DFT results

PET-OMat-S (machine-learned potential) run on SrTiF₅ in C2/c, at a pressure of 6 GPa (remark: without LO-TO splitting) finished: highest zone-center phonon frequency = 597 cm-1
PBEsol run on HfNi₃Zn₄ in I4/mmm, at the lattice parameters of HfTi₃Zn₄ (remark: without LO-TO splitting) finished: highest zone-center phonon frequency = 217 cm-1
HSE06 run on phi-AgIn₂ in I4/mcm, (110) in-plane biaxial strain of -4.5%, no out-of-plane cell relaxation (remark: without LO-TO splitting) finished: highest zone-center phonon frequency = 230 cm-1
PBEsol run on Ti₂MoAl in P4₂/mmc (remark: without LO-TO splitting) finished: highest zone-center phonon frequency = 332 cm-1
HISS+SOC run on tantalum trialuminide in Pm-3m (remark: without LO-TO splitting) finished: highest zone-center phonon frequency = 346 cm-1
rVV10 run on CB₄Cl₆O in R3m (remark: without LO-TO splitting) finished: highest zone-center phonon frequency = 2106 cm-1
r²SCAN+D3(BJ) run on CsSrH₂F in P4/mmm (remark: without LO-TO splitting) finished: highest zone-center phonon frequency = 1082 cm-1
PET-OMat-S (machine-learned potential) run on MgIr3 in Imm2, at 3 GPa (remark: without LO-TO splitting) finished: highest zone-center phonon frequency = 347 cm-1